Simulation summary

SrTi2SnO6 (space group I4mm)
functional: r2SCAN, at 0 K, by one route
spontaneous polarization Ps: 107.4 μC/cm²

gamma-Sb2O3
functional: r2SCAN, at 0 K, by one route
spontaneous polarization Ps: 0 μC/cm²

β-NaFeO2-type LiInSe2
functional: r2SCAN+rVV10, at 0 K, by one route
spontaneous polarization Ps: 51.9 μC/cm²

triclinic Y5V2O12 (space group P-1)
functional: r2SCAN+U, at 0 K, by one route
spontaneous polarization Ps: 0 μC/cm²

monoclinic TaVO5 (space group Cc)
functional: r2SCAN+U, at 0 K, by one route
spontaneous polarization Ps: 5.8 μC/cm²

monoclinic Bi8WMo2TeO24 (space group P21)
functional: r2SCAN, at 0 K, by one route
spontaneous polarization Ps: 63.9 μC/cm²

rhombohedral BiFeO3
functional: r2SCAN+U+rVV10, at 0 K, by one route
spontaneous polarization Ps: 99.1 μC/cm²
lab value: spontaneous polarisation = 100 μC/cm²

monoclinic Bi2FeCrO6 (space group P21)
functional: r2SCAN+U, at 0 K, by one route
spontaneous polarization Ps: 56.9 μC/cm²
lab value: Bi2FeCrO6 (phase not stated): spontaneous polarisation = 60 μC/cm² (film, along [001], 77 K)

monoclinic Tl2In4GeSe8 (space group P21)
functional: r2SCAN, at 0 K, by one route
spontaneous polarization Ps: 2.9 μC/cm²

LiNbO3-type ZnTiO3
functional: r2SCAN, at 0 K, by one route
spontaneous polarization Ps: 95.8 μC/cm²

triclinic Cu2In2SnS5 (space group P1)
functional: r2SCAN+rVV10, at 0 K, by one route
spontaneous polarization Ps: 34.7 μC/cm²

triclinic NbSI2 (space group P1)
functional: r2SCAN+rVV10, at 0 K, by one route
spontaneous polarization Ps: 38.8 μC/cm²

WSb2O6 (space group Pc)
functional: r2SCAN, at 0 K, by one route
spontaneous polarization Ps: 32.7 μC/cm²

rhombohedral LiGaTi2O6 (space group R3)
functional: r2SCAN, at 0 K, by one route
spontaneous polarization Ps: 106.8 μC/cm²

tetragonal BaPb14Ti16SnO48 (space group P4mm)
functional: r2SCAN, at 0 K, by one route
spontaneous polarization Ps: 115.6 μC/cm²

α-Pb3V2O8 (space group C2)
functional: r2SCAN+U, at 0 K, by one route
spontaneous polarization Ps: 22.7 μC/cm²

orthorhombic RbGeSbO5 (space group Pna21)
functional: r2SCAN, at 0 K, by one route
spontaneous polarization Ps: 10.6 μC/cm²

Rb4Bi3SbF16 (space group P1)
functional: PBEsol, at 0 K, by one route
spontaneous polarization Ps: 21.5 μC/cm²

monoclinic ordered Cs0.5K0.5FeSiO4 (space group P21)
functional: r2SCAN+U+rVV10, at 0 K, by one route
spontaneous polarization Ps: 3.6 μC/cm²

LaBiFe2O6 (space group R3)
functional: r2SCAN+U, at 0 K, by one route
spontaneous polarization Ps: 57.0 μC/cm²

MoO3 (space group C2)
functional: r2SCAN+U, at 0 K, by one route
spontaneous polarization Ps: 96.7 μC/cm²

RbBiF4 (space group Ama2)
functional: r2SCAN, at 0 K, by one route
spontaneous polarization Ps: 32.5 μC/cm²

monoclinic CuInSn2S4 (space group P21)
functional: r2SCAN+rVV10, at 0 K, by one route
spontaneous polarization Ps: 55.6 μC/cm²

BaLaInSe4 (space group P21)
functional: r2SCAN+rVV10, at 0 K, by one route
spontaneous polarization Ps: 18.0 μC/cm²